At the r²SCAN level, Nb3Ru4Ge (R-3m) shows a plasma frequency of 2.75 eV, a rms Fermi velocity of 2.51 ×10⁵ m/s, a resistivity times mean free path of 17.5 ×10⁻¹⁶ Ω m², a lowest plasma frequency of 2.15 eV, a highest plasma frequency of 3.00 eV and a resistivity times mean free path along best axis of 15.1 ×10⁻¹⁶ Ω m².